Br2 adsorbed on the clean Ru(0001) surface, coverage 0.99 per nm², reacted: split into 2 × Br (on Ru), 1 Br-Br bond opened; rev-vdW-DF2; shortest bond length between an Br atom of the adsorbate and an Ru atom of the surface 2.60 Å
Br2 adsorbate on a clean RuAl(110) substrate, coverage 1.00 per nm², reacted: split into 2 × Br (on Ru), 1 Br-Br bond opened; RPBE; shortest bond length between an Br atom of the adsorbate and an Ru atom of the surface 2.59 Å